{"formula": "LiZnMn2Te4", "sg": "I-4, #82", "xc": "PBE", "E_f [eV/atom]": -0.32}